{"formula": "cubic RuTi", "sg": "Pm3̄m, #221", "case": "vacancy-mediated migration of Ir, on the Ru sublattice, in a pair with one Ru vacancy", "xc": "DFT-r2SCAN", "Q_B(Ir, TS) from Bader charge analysis [e]": -1.31, "transition-state iridium magnetic moment [Bohr magnetons]": 0.06, "defect relaxation volume in the saddle-point configuration [Å^3]": 0.7, "shortest Ir–Ti separation in the transition-state geometry [Å]": 2.42, "shortest Ir–Ru separation in the transition-state geometry [Å]": 2.69}
{"formula": "extra Ir atom in low-density amorphous SiO₂", "case": "charge state 0, averaged over the lowest-energy site in each cell", "xc": "DFT-r2SCAN", "remark": "the glass is a bond-switching model", "Bader charge of Ir [e]": -0.15, "spin moment of the whole cell (N↑ − N↓) [Bohr magnetons]": 1}
{"formula": "hexagonal Ru", "sg": "P6₃/mmc, #194", "case": "cleavage along a (0001) plane doped with Ir at Ru sites, Ir coverage 3.95 atoms nm⁻² or 1 per 4 primitive 1×1 cells, no net cell charge, cleavage through a 2.13 Å interlayer gap, Ir on the relaxed free surface after separation", "xc": "DFT-r2SCAN", "Bader charge on Ir [e]": -0.46, "shortest iridium-ruthenium distance [Å]": 2.6, "signed perpendicular distance Δz of Ir above the outermost atom of the host [Å]": 0.02}
{"formula": "Ir interstitial in a-GeSe", "case": "q = 0 e, averaged over the simulation cells", "xc": "DFT-r2SCAN", "remark": "a learned potential made the glass; a saddle is unconfirmed", "QTAIM charge of Ir at the transition state of migration [e]": -0.29, "total magnetic moment at the transition state of migration [Bohr magnetons]": 1, "d_min(Ir–X), X = any atom, migration saddle point [Å]": 2.33, "E_strain of the glass (transition state of migration) [eV]": 2.58}
{"formula": "clean Ir(111)", "case": "surface Ir atom (bonded to 9 Ir, and to Ru of the adsorbate; 0.1 Å above the adsorbate-free surface's top heavy atom) beside the adsorbed product of the step RuO4 → RuO3* + O*, surface coverage 0.98 nm⁻²", "xc": "r2SCAN on r2SCAN+rVV10 geometries", "remark": "the product may have lower forms", "ground-state Bader charge of Ir [e]": -0.11, "Bader charge on Ir in the core-hole state, including the charge of the hole [e]": -0.28}
{"formula": "an extra Ir atom in amorphous SiOCN with 11% H", "case": "charge 0, mean over cells", "xc": "DFT-r2SCAN", "remark": "the glass is a bond-switching model", "QTAIM charge of Ir at the transition state of migration [e]": -0.20, "total magnetic moment at the transition state of migration [Bohr magnetons]": 1, "d_min(Ir–X), X = any atom, migration saddle point [Å]": 2.05, "E_strain of the glass (transition state of migration) [eV]": 1.08}